DFT results

According to a mean-field microkinetic model on rev-vdW-DF2 (worse than guessing on published processes), the TaSi₂ film grown by thermal ALD from sequential Ta(CH₃O)₅ and SiH₃N(CH₃)₂ exposures, in that order, on Si-terminated TaSi₂(101̄2) (doses: 10 Pa for 2 s then 100 Pa for 10 s, with 5 s purges) (remark: this model missed its lab check; growth from the precursor alone may be false; the model has no sink for the precursor's carbon, so any that stays limits growth; saturation is unsure, as dense layers rebuild the surface; no growth of TaSi2, with solid C favoured; that may be false, as this functional puts deposition too far uphill) has a net Si growth per cycle (300 °C) of 0.00 atoms/nm² and a net Ta growth per cycle (300 °C) of 0.00 atoms/nm². At the a mean-field microkinetic model on rev-vdW-DF2 (worse than guessing on published processes) level, thermal ALD of TiSi2 on Si-terminated C54-TiSi2(111) from Ti(C6H6)2, then Si2Cl6, then H2 (doses: 10 Pa for 2 s then 100 Pa for 10 s then 100 Pa for 10 s, with 5 s purges) (remark: this model missed its lab check; the model has no sink for the precursor's carbon, so any that stays limits growth; saturation is unsure, as dense layers rebuild the surface; no growth of TiSi2, with solid SiC favoured; that may be false, as this functional puts deposition too far uphill) shows a net Si growth per cycle (400 °C) of 0.014 atoms/nm² and a net Ti growth per cycle (400 °C) of 0.0073 atoms/nm². According to a mean-field microkinetic model on RPBE//rev-vdW-DF2 (worse than guessing on published processes), thermal ALD of WSi₂ on Si-terminated tetragonal WSi₂(112) using W(C₆H₆)₂ and then SiH₃N(CH₃)₂ (doses: 10 Pa for 2 s then 100 Pa for 10 s, with 5 s purges) (remark: this model missed its lab check; the model has no sink for the precursor's carbon, so any that stays limits growth; saturation is unsure, as dense layers rebuild the surface; no growth of WSi2; that may be false, as this functional puts deposition too far uphill; not yet steady) has a net Si growth per cycle (300 °C) of 0.0078 atoms/nm² and a net W growth per cycle (300 °C) of 0.00 atoms/nm².